DFT results

At the DFT (PBEsol) level, Ir1 Sb1 Zr1 in P-62m, no. 189 shows a formation energy of -0.67 eV/atom.
According to r2SCAN-L, Ti3Ir3Ge2Si in P-62m (remark: doubtful: it includes the strain energy of another functional's geometry) has a formation energy of -0.78 eV/atom.
According to MS-B86bl, Cr1 Te6 V2 in C2/m, no. 12 (remark: doubtful: it includes the strain energy of another functional's geometry) has a formation energy of -0.32 eV/atom.
At the SCAN+rVV10 level, AgSb2S4 in R-3m (remark: doubtful: the reference from which the result counts may be unsound) shows a formation energy of -0.24 eV/atom.